ωB97M-V//r²SCAN+rVV10 predicts that the etch step *Hf + *OH + HCl(g) + H2O(g) → *Hf-Cl + H2O(g) + H2O(g) (HCl turning OH into H2O, with H2O as the proton's relay) on hydroxylated monoclinic HfO2(-111), with 2.3 terminal OH and 2.3 bridging OH per nm² (1.31 nm² cell) (remark: not checked against measurements; a better way to the gas may need less) has a total desorption energy of both gaseous products of 2.59 eV.
r²SCAN+rVV10 predicts that the etch step (*O)Si(CH3)3 + HF(g) + NH3(g) → (*O)SiF(CH3)2 + CH4(g) + NH3(g) (HF replacing CH3, with NH3 as the proton's relay) on α-cristobalite SiO₂(101) with mixed OSiMe3/OH termination (2.4 and 2.4 nm⁻², respectively) (1.63 nm^2 surface supercell) (remark: not checked against measurements; a better way to the gas may need less) has a total desorption energy of both gaseous products of 0.66 eV.
r²SCAN+rVV10 gives the etch step *Al + *OH + HF(g) + NH3(g) → *Al-F + H2O(g) + NH3(g) (HF turning OH into H2O, with NH3 as the proton's relay) on AlN(0001) with 75% of the top-layer Al atoms terminated by OH and 25% by H₂O (supercell cross-section 1.00 nm²) (remark: not checked against measurements; a better way to the gas may need less; other bonds change too; the polar slab has an unscreened field; the surface is metastable, as it has a lower form) a total desorption energy of the two gaseous products of 1.45 eV.